Calculated properties

Crystal & Case & Theory & Remark & Cleavage energy within the Rh, with the interfacial Rh layer remaining attached [J m⁻²] \\
\hline
coincidence interface of Rh(111) with Al-terminated α-Al2O3(0001) & domain-matched at 3:1 surface unit cells, 30° twist, Al2O3 carrying strains of -2.2% and -2.2% & RPBE & not checked against measurements; an idealized interface & 3.85 \\
coincidence interface of Rh(111) with TiN(001) & domain-matched at 16:11 surface unit cells, 4.3° twist, TiN carrying strains of 2.4% and -0.8% & r²SCAN+rVV10 & not checked against measurements; an idealized interface & 4.60 \\
coherent interface of Rh(111) with Ru(0001) & coincidence lattice with 1:1 surface cells, θ = 0°, ε(Ru) = -0.6%, -0.6% & RPBE & not checked against measurements; an idealized interface & 3.48 \\